DFT results

formula & space group & system & functional & remark & result \\
\hline
Hf4Co7Ge6 & #229 & Cd dopant on a Ge site (Cd_Ge), with 16.7% cadmium & OFR2 & - & density of states within about 0.4 eV of the Fermi energy 0.549 states/eV per atom \\
SrCaMnSe3 & #63 & Ag dopant on a Mn site (Ag_Mn), substitution level 1/6 & vdW-DF & not the ground state & total spin moment per cell 24 μB; max. atomic spin moment ms 4.183 μB \\
ordered Ta0.2Nb0.8 & #87 & (001)-oriented surface, thickness t = 4.9 Å & r2SCAN & - & mean distance to the closest neighbouring atom 2.721 Å; vertical distance between the film's topmost and bottommost nuclei 2.857 Å; minimum interatomic distance 2.717 Å \\
CaSiO3-walstromite & - & Na dopant on a Ca site (Na_Ca) (site 3 of 3), substitution level 1/6 & MACE-MPA-0 (machine-learned potential) & - & ΔE_sub 3.78 eV \\